Calculated properties

According to DFT-PBEsol, YScSe2O6F2 in Pm has an energy of mixing from YSeO3F and ScSeO3F in the P21/m structure of 21.10 meV/atom and a hole mass (harmonic mean over directions) of 1.738 m_e.